* Cs$_{2}$KBiBr$_{6}$ (space group C2/m, No. 12): r²SCAN+rVV10 volume 39.9 Å³ per atom
* LiMoO2 (space group P-1): r²SCAN+U formation energy -1.93 eV per atom